crystal	symmetry	system	theory	ionisation energy [eV]	experiment
PbO2	-	film with its surfaces parallel to the (110) planes, ≈9 Å thick, O → S substitution at the outermost O sites	DFT-HSE06	7.57	-
R-Nb2O5	-	(0 1 0) surface plane, film thickness 3.8 Å	DFT-HSE06	7.74	Nb2O5 (phase not stated): ionisation energy 7.79 eV
Al5P4Sb	I-4	(100) surface, 13.3 Å film	SCAN+rVV10	5.12	-
BeZn2STe2	P63mc	(10-10) surface plane, film thickness 3.5 Å	DFT-HSE06	5.73	-